DFT results

When hexagonal Mo₆BaKTe₆ (P-6) is calculated with DFT-r2SCAN, the a-axis length is 9.709 Å, the c is 4.595 Å, the calculated density is 6.718 g/cm3 and the mean nearest-neighbour (NN) spacing is 2.864 Å. When trigonal HgCd₅Se₃Te₃ (P3m1) is calculated with DFT-PBEsol, the a-axis length is 4.456 Å, the c is 21.87 Å, the calculated density is 6.103 g/cm3 and the mean nearest-neighbour (NN) spacing is 2.696 Å.